Cu₄KSb₂ [R3̄m] by r2SCAN+rVV10 → volume 20.2 Å³ per atom